Calculated properties

Task: estimate the HSE06 + transition-state theory with r2SCAN prefactors result for interstitial H in amorphous In-Ti oxide (In:Ti = 5:1) (mean over sites) (remark: a learned potential made the glass; not checked against measurements; only 5 of 18 sites gave a value).
Answer: log10 of the lowest-barrier hop's rate per second (charge -1, from H on metal to a hydroxyl, at 100 °C) 3.1, log10 of the lowest-barrier hop's rate per second (charge -1, from H on metal to a hydroxyl, at 250 °C) 6.0 and log10 of the lowest-barrier hop's rate per second (charge -1, from H on metal to a hydroxyl, at 400 °C) 7.7

Q: What does r²SCAN give for an O atom (bonded to 2 In and 2 Zn; 2.67 Å from the defect) at interstitial H (charge -1; as a hydroxyl; nearest metals Zn at 2.5 Å, In at 2.5 Å, Zn at 2.5 Å, Zn at 2.6 Å and In at 2.7 Å) in amorphous oxide with a metal composition of In:Ga:Zn = 2:1:3 (remark: such values missed their lab check; a learned potential made the glass; it may ionize in a larger cell; metals trap two of the electrons, and in HSE06 such forms are almost never as stable as charge +1)?
A: The quadrupole coupling C_Q of ¹⁷O is -2.55 MHz and the field-gradient asymmetry η is 0.09.

Q: What does r2SCAN+rVV10 with HSE06 band edges give for Rh_Al in ordered AlSb₀.₇₅As₀.₂₅ in P4̄3m (chemically ordered alloy) (remark: a lower state may be missing; a further charge may be stable)?
A: The highest stable charge is 1 e.

Q: What does rev-vdW-DF2 give for atomic hydrogen adsorbed on the Si-terminated (111) surface of NiSi₂ with 5.2 preadsorbed CH₂CHCH₂ per nm² (periodic surface cell of 1.15 square nanometres) (remark: the surface itself rearranges; the layer has a lower arrangement that the search missed; the search may have missed a lower arrangement of the layer)?
A: The net Bader charge on the adsorbate is -0.66 e, the work function change on adsorption is -0.03 eV and the highest harmonic wavenumber of the adsorbate is 1939 cm-1.

Task: estimate the rev-vdW-DF2 result for an ordered monolayer of the phosphonic acid C10H6F17O3P (R-PO(OH)2 → RPO3* + H2, R = 1H,1H,2H,2H-perfluorodecyl) on bare (110)-oriented tantalum surface (remark: this kind of calculation missed its lab check).
Answer: packing density with the lowest energy per molecule (out of 2.61, 3.26 and 3.72) 3.26 molecules/nm²

Task: estimate the r²SCAN result for Y_V in V₂N in P3̄1m (remark: not checked against measurements).
Answer: solution energy (against bulk Y and bulk V) 2.35 eV

Q: What does r2SCAN + T-matrix and Boltzmann transport give for Sr_Ga in GaInZnO₄ in R3m (ordered host, defect charge -1, carrier scattering of phonons omitted, direction-averaged) (remark: this method missed its lab check on dopants that give free carriers; the defect's scattering is probably a little low; the real, disordered material conducts heat much less well)?
A: The threshold defect concentration (lowering the lattice thermal conductivity at 300 K by 10%) is 2.3e+19 cm⁻³ and the threshold defect concentration (lowering the lattice thermal conductivity at 300 K by 50%) is 6.4e+20 cm⁻³.

Task: estimate the r²SCAN result for a Ga dangling bond (backed by two As and one O) with added SH near the interface of Al2O3 on cation-terminated In0.5Ga0.5As(001) (In₀.₅Ga₀.₅As side of interface 2 with Al₂O₃ (lower In₀.₅Ga₀.₅As(001) face, cation-terminated), distance 0.3 Å) (remark: one site in one model; the passivant also bonds to other atoms; this method missed its lab check).
Answer: S-H bond length (charge state 0) 1.346 Å, harmonic S-H stretch wavenumber (charge state 0) 2623 cm-1, anharmonic S-H stretch wavenumber (charge state 0) 2512 cm-1, harmonic S-D stretch wavenumber (charge state 0) 1883 cm-1 and anharmonic S-D stretch wavenumber (charge state 0) 1826 cm-1

Q: What does r2SCAN with half a core hole give for an O atom (neighbours Zn at 1.98 Å (which has 4 O), In at 2.05 Å (6 O), In at 2.13 Å (5 O)) in amorphous oxide with a metal composition of In:Ga:Zn = 4:1:1 (pristine, quenched model 5, 1 eV broadening, energies calibrated against the measured ZnO peak) (remark: not checked against measurements; a learned potential made the glass)?
A: The peak cross-section of the O K-edge absorption (1st of 3 peaks) is 0.85 Mb, the peak cross-section of the O K-edge absorption (2nd of 3 peaks) is 1.02 Mb and the peak cross-section of the O K-edge absorption (3rd of 3 peaks) is 0.57 Mb.

Q: What does HSE06 give for a nearest-neighbor Naᵢ–N_O pair in α-quartz SiO₂ (charge +1, spin 1/2, about C1 symmetry, nucleus: O with 2 Si at 1.61 Å, 2.67 Å from the atom with the most spin)?
A: The principal ¹⁷O hyperfine value (smallest in size) is -6.82 MHz, the principal ¹⁷O hyperfine value (middle in size) is -7.03 MHz, the principal ¹⁷O hyperfine value (largest in size) is -20.4 MHz and the core-polarization part of the isotropic ¹⁷O hyperfine coupling is 3.27 MHz.

Q: What does rev-vdW-DF2 give for the band of the symmetric C-H stretch of CH3 bonded to N (3 modes per cell) at the reacting site before the step N-Hf(NH2)(NMe2)2* + NH3 → N-Hf(NH2)2(NMe2)* + HNMe2 (earlier: Hf(NMe2)4 binds at N-H and loses NMe2 as HNMe2, then NH3 replaces the grafted group's NMe2 with NH2, releasing HNMe2) on (0001) face of beta-Si₃N₄ carrying 6.0 NH₂ sites and 6.0 NH sites per nm² (slab model with a cell area of 1.5 nm²) (remark: not checked against measurements)?
A: The infrared intensity (per cell, field normal to the surface) is 73 km/mol.

Task: estimate the PBEsol result for an adsorbed Zn monomer at a type-B step (triangular microfacet) on Au(111).
Answer: energy at the step's foot relative to the terrace -0.547 eV